r2SCAN+rVV10 run on Re2Se3Te (P3m1, trigonal) finished: electronic density of states at the Fermi level N(E_F) = 0.659 states/eV per atom, degree of spin polarisation around E_F = 52.93 %, largest on-site spin moment = 0.886 μ_B
LAK run on MnWSb2 (P-3m1), at 6 GPa (remark: doubtful: the k-mesh, or the interpolation on it, may be too coarse) finished: electronic density of states at the Fermi level N(E_F) = 0.371 states/eV per atom, avg. Fermi velocity v_F = 4.207 10⁵ m/s, degree of spin polarisation around E_F = -1.71 %
LDA run on Ti3Zn (Pm-3m) finished: electronic density of states at the Fermi level N(E_F) = 0.872 states/eV per atom, avg. Fermi velocity v_F = 2.163 10⁵ m/s
PBE run on ScAuNAs (R3m), at 3 GPa finished: electronic density of states at the Fermi level N(E_F) = 0.555 states/eV per atom, avg. Fermi velocity v_F = 5.220 10⁵ m/s
PBEsol run on SrCuNiAs2 (I-4m2, tetragonal) finished: electronic density of states at the Fermi level N(E_F) = 0.381 states/eV per atom
WC run on YCd4PO4 (P4/mmm) finished: electronic density of states at the Fermi level N(E_F) = 0.016 states/eV per atom
r2SCAN run on Pb2HfNbO6 (P4mm, tetragonal), under 9 GPa finished: electronic density of states at the Fermi level N(E_F) = 0.448 states/eV per atom
PBE run on CrFeZnIn (P4mm, tetragonal), at the lattice parameters of CrFeZnAl finished: electronic density of states at the Fermi level N(E_F) = 0.787 states/eV per atom, avg. Fermi velocity v_F = 2.024 10⁵ m/s, degree of spin polarisation around E_F = -53.74 %, largest on-site spin moment = 2.483 μ_B